Q: What does HSE (32% exact exchange) give for Al<sub>28</sub>Ga<sub>20</sub>N<sub>48</sub> doped with selenium?
A: The energy of formation from the unstrained binaries is 11 meV per cation.

Q: What does HSE (32% exact exchange) give for C-doped Al<sub>32</sub>Ga<sub>12</sub>In<sub>4</sub>N<sub>48</sub> under +2% strain?
A: The energy of formation from the unstrained binaries is 58 meV per cation.

Q: What does HSE (32% exact exchange) give for Sn in Al23Ga25N48 at −1% strain?
A: The energy of formation from the unstrained binaries is 27 meV per cation.

Task: estimate the HSE (32% exact exchange) result for Sn in Al14Ga34N48 at +2% strain.
Answer: energy of formation from the unstrained binaries 11 meV per cation

Q: What does HSE (32% exact exchange) give for Se-doped Al<sub>42</sub>Ga<sub>6</sub>N<sub>48</sub> under −1% strain?
A: The energy of formation from the unstrained binaries is 18 meV per cation.

Task: estimate the HSE (32% exact exchange) result for Se-doped Al<sub>31</sub>Ga<sub>16</sub>B<sub>1</sub>N<sub>48</sub> under −1% strain.
Answer: energy of formation from the unstrained binaries 59 meV per cation

Task: estimate the HSE (32% exact exchange) result for Al<sub>18</sub>Ga<sub>28</sub>In<sub>2</sub>N<sub>48</sub> doped with selenium.
Answer: energy of formation from the unstrained binaries 29 meV per cation

Q: What does HSE (32% exact exchange) give for Sn-doped Al<sub>22</sub>Ga<sub>26</sub>N<sub>48</sub> under −2% strain?
A: The energy of formation from the unstrained binaries is 56 meV per cation.

Q: What does HSE (32% exact exchange) give for Ge-doped Al<sub>18</sub>Ga<sub>30</sub>N<sub>48</sub> under +1% strain?
A: The energy of formation from the unstrained binaries is 6 meV per cation.

Q: What does HSE (32% exact exchange) give for Al<sub>11</sub>Ga<sub>36</sub>In<sub>1</sub>N<sub>48</sub> doped with tin?
A: The energy of formation from the unstrained binaries is 14 meV per cation.

Q: What does HSE (32% exact exchange) give for Al<sub>10</sub>Ga<sub>36</sub>In<sub>2</sub>N<sub>48</sub> doped with tin?
A: The energy of formation from the unstrained binaries is 22 meV per cation.

Task: estimate the HSE (32% exact exchange) result for Al<sub>45</sub>Ga<sub>3</sub>N<sub>48</sub> doped with sulfur.
Answer: energy of formation from the unstrained binaries 2 meV per cation